Calculated properties

vacant O site with 2 N occupying 2 adjacent O sites, near the amorphous HfO₂/amorphous In₂O₃ interface, 2.0 Å into the a-HfO₂ from interface 1; r2SCAN (remark: one site in one model; includes a wider rearrangement of the stack; the same calculation in HSE06 missed its lab check); trap energy ET − EV for the +3/+2 transition, with respect to the a-In₂O₃ valence band 1.08 eV